DFT results

VASP (PBEsol, Makov-Payne) run on vacant triply coordinated oxygen site next to a single Sc atom in HfO2 with Δμ(O) set to −2 eV (remark: Fermi level 2 eV below the conduction edge) finished: formation energy = 2.07 eV
Our DFT code (PBEsol) run on GaN: GaN with 1 O and 3 H added, and 1 Ga and 1 N removed, in charge state +1, structure e50819 finished: energy from the start = 0.10 eV
HSE06+D3 run on NaN3 in R-3m finished: computed least direct gap = 5.89 eV, density = 1.91 g/cm³, energy above competing phases = -42 meV/atom [experimental value: density 1.846 g/cm³ (hexagonal, 293 K)]
Our DFT code (PBEsol) run on Si: the Si(001) surface with 1 As, 1 P, 1 Si and 2 H added, structure ffdbc8 finished: energy from the start = -0.91 eV
r²SCAN run on YNb3N6 in Cm finished: density = 5.28 g/cm³, cohesive energy = 6.42 eV/atom
r2SCAN+rVV10 run on InGeAsO6 in P312 finished: hole mass in the heaviest direction = 12.84 mₑ, holes' distance to the next band at their edge = 0.30 eV, electrons' least distance to the next band, among the states near their edge = 3.96 eV, holes' least distance to the next band, among the states near their edge = 0.04 eV
r2SCAN+rVV10 run on Li2PdF4 in P2_1/c finished: density = 4.38 g/cm³, energy above competing phases = 32 meV/atom, cohesive energy = 4.01 eV/atom
HSE (33% exact exchange) defect energies in mass action run on ZnTe:As (N_As = 10^20.1 cm⁻³, T_growth = 1000 °C, anion share = 0.2) finished: log10 of the holes per cm³ = 19.93, log10 of the compensating charge per cm³ = 19.38, supersaturation = 0.110 eV